{"formula": "BaMgO2", "sg": "Cmcm, No. 63", "case": "Nd-on-Ba substitution", "xc": "r2SCAN with HSE06 band edges", "remark": "further charges may be stable; 4f levels left out", "charge-state transition level (0/1+) under the CBM [eV]": 0.49}
{"formula": "BiSnSbO6", "sg": "P-31c", "case": "Nb on Sn's site", "xc": "r2SCAN with HSE06 band edges", "charge-state transition level (0/1+) under the CBM [eV]": 0.88}
{"formula": "Mg3V2O8", "sg": "R-3m", "case": "Ni on Mg's site", "xc": "r2SCAN with HSE06 band edges", "charge-state transition level (1-/0) under the CBM [eV]": 0.55}
{"formula": "CaMg(AsO4)F", "sg": "C2/c, No. 15", "case": "Mo-on-As substitution", "xc": "HSE06", "charge-state transition level (1-/0) under the CBM [eV]": 0.86}
{"formula": "Bi12SnO20", "sg": "I23", "case": "interstitial Bi", "xc": "r2SCAN with HSE06 band edges", "remark": "further charges may be stable", "charge-state transition level (1+/3+) under the CBM [eV]": 0.95}
{"formula": "CuGaOS", "sg": "P2_1/c, No. 14", "case": "Fe-on-Cu substitution", "xc": "r2SCAN with HSE06 band edges", "charge-state transition level (0/1+) under the CBM [eV]": 0.25}
{"formula": "SrLaMgTaO6", "sg": "Pc, No. 7", "case": "Ti-on-Ta substitution", "xc": "DD-RSH-CAM", "charge-state transition level (2-/1-) under the CBM [eV]": 1.56}
{"formula": "lithium niobite", "sg": "P6_3/mmc, No. 194", "case": "Cl-on-O substitution", "xc": "DD-RSH-CAM", "remark": "further charges may be stable", "charge-state transition level (1-/0) under the CBM [eV]": 0.50}